First-principles data

Compound, Method, Remark, Thermochemical threshold at 0 K [eV]
the gas-phase dissociative ionization e⁻ + InCl2(OMe) → InCl(OMe) + Cl⁺ + 2 e⁻, B2GP-PLYP-D3(BJ)//ωB97X-D3(BJ), not checked against measurements, 16.52